At the r²SCAN level, VIr<sub>4</sub>Co<sub>3</sub> [I4/mmm] (remark: doubtful) shows a V/N of 12.8 Å^3/atom.